DFT results

[HSE06] TiBi2, (101)-oriented film, about 9 Å thick, with Sb for the outermost Bi: mean density of states in a window of roughly ±0.2 eV centred on EF = 0.469 states/eV per atom
[HSE06] FePt5(10-10) surface (P-62m), 16.5 Å film: mean density of states in a window of roughly ±0.2 eV centred on EF = 0.484 states/eV per atom, spin polarization near the Fermi level = -45.47 %, maximum atom-resolved spin moment = 3.826 μ_B
[BEEF-vdW] BaRh2In(10-10) surface (P6_3/mmc), 4.0 Å film (remark: doubtful): mean density of states in a window of roughly ±0.2 eV centred on EF = 1.300 states/eV per atom
[SG4] Ti2In2N(11-20) surface (R-3m), 10.9 Å film: mean density of states in a window of roughly ±0.2 eV centred on EF = 0.608 states/eV per atom
[LDA] Pt2NiCuAl6(11-20) surface (P3m1), 8.3 Å film: mean density of states in a window of roughly ±0.2 eV centred on EF = 0.347 states/eV per atom
[BLYP] Hf5Mn4Ga(110) surface (P4/mmm), 6.7 Å film: mean density of states in a window of roughly ±0.2 eV centred on EF = 1.196 states/eV per atom, spin polarization near the Fermi level = -50.63 %, maximum atom-resolved spin moment = 2.646 μ_B
[LDA] CrAl3, (0001)-oriented film, about 9 Å thick, with In for the outermost Al: mean density of states in a window of roughly ±0.2 eV centred on EF = 0.569 states/eV per atom, spin polarization near the Fermi level = -6.30 %, maximum atom-resolved spin moment = 2.093 μ_B
[LDA] ScZr2Zn6, (10-10)-oriented film, about 13 Å thick ({11-20} on the underlying hexagonal axes), with Li for the outermost Zn: mean density of states in a window of roughly ±0.2 eV centred on EF = 1.042 states/eV per atom
[WC] BaGa2Ge2 (I4/mmm), (100) surface, 4.5 Å film: mean density of states in a window of roughly ±0.2 eV centred on EF = 0.353 states/eV per atom
[HLE17] YScIr (P-62m): mean density of states in a window of roughly ±0.2 eV centred on EF = 1.333 states/eV per atom
[HISS] Sr2Ag2NiO2Se2 (I4/mmm), (100) surface, 4.0 Å film: mean density of states in a window of roughly ±0.2 eV centred on EF = 0.187 states/eV per atom, spin polarization near the Fermi level = -49.35 %, maximum atom-resolved spin moment = 1.546 μ_B
[r2SCAN] Mg2Ga2Al3(110) surface (C2/m), 11.2 Å film (remark: doubtful): mean density of states in a window of roughly ±0.2 eV centred on EF = 0.311 states/eV per atom